DFT results

r2SCAN + harmonic transition-state theory predicts that interstitial F (F_i) diffusion in Rh [#225] (exposed to HF and H2 at 1 bar each, extrapolated from infinite dilution, ignoring compound formation) (remark: not checked against measurements) has a log10 of the permeability in atoms/(m s) (100 °C) of -65.8, a log10 of the permeability in atoms/(m s) (400 °C) of -28.7 and a log10 of the permeability in atoms/(m s) (800 °C) of -11.5. ωB97M-V//r2SCAN+rVV10 with a CCSD(T) cluster correction gives the reaction O-H* + BCl3 → O-BCl2* + HCl (first ligand exchange) on Ge(100)-(2×1), with one OH and one H on each dimer, and every OH on the same side of the row (1.28 nm² cell) (remark: r2SCAN+rVV10 missed its lab check on barriers) an activation barrier (from the adsorbed state) of 1.04 eV, a transition-state energy (relative to the separated reactants) of -0.45 eV and a reverse barrier (from the adsorbed products) of 0.71 eV.